Calculated properties

When hexagonal Ti₄CdC₂As [P6̄m2] is calculated with SevenNet-0 (machine-learned potential), the bulk modulus is 122 GPa.

When cubic MgTi₃N [Pm3̄m] is calculated with PET-OMat-S (machine-learned potential), the bulk modulus is 139 GPa.

We ran DFT-HSE06 on tetragonal SrAg₂Al₂ [P4/nmm] and found that its bulk modulus is 59 GPa.

When orthorhombic Pd₂AgCu₃ [Fddd] is calculated with DFT-r2SCAN, the bulk modulus is 157 GPa.

When tetragonal Pd₅Cu [P4/mmm] is calculated with MACE-MPA-0 (machine-learned potential), the bulk modulus is 140 GPa.

When Ti8Sn [I4/mmm] is calculated with PET-MAD-S 1.6 (machine-learned potential), the bulk modulus is 99 GPa.

When tetragonal Rb₂SiH₅F [I4mm] is calculated with PET-MAD-S 1.6 (machine-learned potential), the bulk modulus is 18 GPa.

When tetragonal Fe₄CuAl₅ [P4/mmm] is calculated with MACE-MPA-0 (machine-learned potential), the bulk modulus is 141 GPa.

When Pt5CuZn4 [P4/mmm] is calculated with PET-OMat-S (machine-learned potential), the bulk modulus is 175 GPa.

We ran DFT-PBEsol on rhombohedral Hf₂PtNiSi₂ [R3m] (on the lattice of Ti2PtNiSi2) and found that its bulk modulus is 263 GPa.

When cubic TaNbW₂ [Fm3̄m] is calculated with vdW-DF2, the bulk modulus is 215 GPa.

We ran EAM (force field) on Ti7W5 [Cmmm] and found that its bulk modulus is 179 GPa.